First-principles data

rhombohedral perovskite LaAlO3, Cr at the Al position, total spin moment of 1 μB in the +2 charge state and 2 μB in the +1 charge state | r²SCAN (remark: such barriers missed their lab check, and real ones can be far lower) | ΔE_b for hole capture, q = +1 (classical, from potential energy curves along the configuration coordinate): 0.06 eV | nonradiative hole capture barrier in the Marcus approximation, charge state +1 before capture: 0.06 eV
o-HfO2 [Pca2_1], Si at the Hf position, total spin moment of 1 μB in the +1 charge state and 0 μB in the 0 charge state | HISS (remark: the carrier changes its orbital on the way; from an extrapolated curve; such barriers missed their lab check, and real ones can be far lower) | ΔE_b for hole capture, q = 0 (classical, from potential energy curves along the configuration coordinate): 0.03 eV
4H-SiC, defect pair of a missing C atom and B at the C position, C(k) and C(k) sites, total magnetization 1 μ_B (q = 0) and 0 μ_B (q = -1) | HISS (remark: from an extrapolated curve; such barriers missed their lab check, and real ones can be far lower) | ΔE_b for hole capture, q = -1 (classical, from potential energy curves along the configuration coordinate): 1.21 eV
magnesium oxide MgO, N at the O position, total spin moment of 0 μB in the +3 charge state and 1 μB in the +2 charge state | r²SCAN (remark: it has rearranged away from the named sites; the spin is unsure; one charge is never the lowest (negative U); the carrier changes its orbital on the way; one vibration describes it poorly; one charge would lose its carrier to a band; such barriers missed their lab check, and real ones can be far lower) | ΔE_b for hole capture, q = +2 (classical, from potential energy curves along the configuration coordinate): 1.31 eV
beta-Si3N4, defect pair of O at the N position and Al at the Si position, N sublattice position coordinated by 3 Si atoms, mean separation 1.73 Å, total spin magnetization 1 μB (charge state -1), 0 μB (charge state -2) | r²SCAN (remark: one charge is never the lowest (negative U); the pair isn't bound at some charges; from an extrapolated curve; such barriers missed their lab check, and real ones can be far lower) | ΔE_b for hole capture, q = -2 (classical, from potential energy curves along the configuration coordinate): 1.54 eV
θ-Al2O3 [C2/m], missing Al atom, Al sublattice position coordinated by 4 O atoms, mean separation 1.77 Å, total spin magnetization 2 μB (charge state +1), 3 μB (charge state 0) | HISS (remark: the spin is unsure; one vibration describes it poorly; such barriers missed their lab check, and real ones can be far lower) | ΔE_b for hole capture, q = 0 (classical, from potential energy curves along the configuration coordinate): 0.15 eV
quartz (SiO2) [P3_221], defect pair of a missing O atom and C at the O position, total spin moment of 1 μB in the -1 charge state and 0 μB in the -2 charge state | DD-r2SCAN (remark: such barriers missed their lab check, and real ones can be far lower) | classical barrier for electron capture at charge state -1 (configuration-coordinate diagram): 0.10 eV | nonradiative electron capture barrier in the Marcus approximation, charge state -1 before capture: 0.09 eV
A-type La2O3, C at the O position, M_tot = 1 μ_B at q = +3, M_tot = 2 μ_B at q = +2, metastable state at q = +3 | DD-r2SCAN (remark: one charge is never the lowest (negative U); the host also self-traps holes; from an extrapolated curve; such barriers missed their lab check, and real ones can be far lower) | ΔE_b for hole capture, q = +2 (classical, from potential energy curves along the configuration coordinate): 0.25 eV
monoclinic Ga2O3, defect pair of a missing O atom and N at the O position, at O sites with 3 Ga neighbors (average 1.91 Å) and 4 Ga neighbors (average 2.01 Å), spin moment 1 μB in the 0 charge state and 0 μB in the -1 charge state, with the -1 charge state in a metastable structure | HISS (remark: one charge is never the lowest (negative U); the host also self-traps holes; from an extrapolated curve; such barriers missed their lab check, and real ones can be far lower) | ΔE_b for hole capture, q = -1 (classical, from potential energy curves along the configuration coordinate): 1.68 eV
bixbyite In2O3 [Ia-3], Cd on In's site, on the In site with 6 O neighbours at a mean 2.19 Å, net spin 2 μB at charge +1 and 1 μB at charge 0 | DD-r2SCAN (remark: the same atoms are lower as another defect; such barriers missed their lab check, and real ones can be far lower) | classical barrier for electron capture at charge state +1 (configuration-coordinate diagram): 0.79 eV | nonradiative electron capture barrier in the Marcus approximation, charge state +1 before capture: 0.71 eV
gallium nitride GaN, defect pair of a missing Ga atom and In at the Ga position, total spin moment of 1 μB in the -2 charge state and 0 μB in the -3 charge state | HISS (remark: from an extrapolated curve; such barriers missed their lab check, and real ones can be far lower) | ΔE_b for hole capture, q = -3 (classical, from potential energy curves along the configuration coordinate): 1.78 eV
Si, defect pair of the Co interstitial and substitutional Zn, total spin moment of 0 μB in the +1 charge state and 1 μB in the 0 charge state | HISS (remark: may be a broken-symmetry spin state; the spin is unsure; from an extrapolated curve; such barriers missed their lab check, and real ones can be far lower) | classical barrier for electron capture at charge state +1 (configuration-coordinate diagram): 1.52 eV | ΔE_b for hole capture, q = 0 (classical, from potential energy curves along the configuration coordinate): 0.01 eV
indium gallium zinc oxide InGaZnO4 [P2/m], defect pair of W at the In position and Sn at the Ga position, cations ordered, In site, first shell of 6 O with mean distance 2.19 Å, m_tot = 1 μB at q = +3 and 2 μB at q = +2 | HSE (remark: the same atoms are lower as another defect; the pair isn't bound at some charges; from an extrapolated curve; such barriers missed their lab check, and real ones can be far lower) | classical barrier for electron capture at charge state +3 (configuration-coordinate diagram): 0.02 eV | nonradiative electron capture barrier in the Marcus approximation, charge state +3 before capture: 0.02 eV | ΔE_b for hole capture, q = +2 (classical, from potential energy curves along the configuration coordinate): 0.65 eV | nonradiative hole capture barrier in the Marcus approximation, charge state +2 before capture: 0.51 eV
gallium arsenide GaAs, Rh at the Ga position, total spin moment of 0 μB in the +2 charge state and 1 μB in the +1 charge state | DD-r2SCAN (remark: such barriers missed their lab check, and real ones can be far lower) | ΔE_b for hole capture, q = +1 (classical, from potential energy curves along the configuration coordinate): 0.02 eV | nonradiative hole capture barrier in the Marcus approximation, charge state +1 before capture: 0.02 eV
monoclinic ZrO2 [P21/c], C on O's site, on the O site with 3 Zr neighbours at a mean 2.09 Å, net spin 1 μB at charge +5 and 0 μB at charge +4, in a metastable form at charge +4 | HISS (remark: it has rearranged away from the named sites; one charge is never the lowest (negative U); the host also self-traps holes; such barriers missed their lab check, and real ones can be far lower) | ΔE_b for hole capture, q = +4 (classical, from potential energy curves along the configuration coordinate): 0.33 eV | nonradiative hole capture barrier in the Marcus approximation, charge state +4 before capture: 0.24 eV
ordered Hf0.5Zr0.5O2 [Pc], defect pair of the H interstitial and W at the Hf position, M_tot = 1 μ_B at q = 0, M_tot = 2 μ_B at q = -1, metastable state at q = 0 | HSE (remark: such barriers missed their lab check, and real ones can be far lower) | classical barrier for electron capture at charge state 0 (configuration-coordinate diagram): 0.08 eV | nonradiative electron capture barrier in the Marcus approximation, charge state 0 before capture: 0.08 eV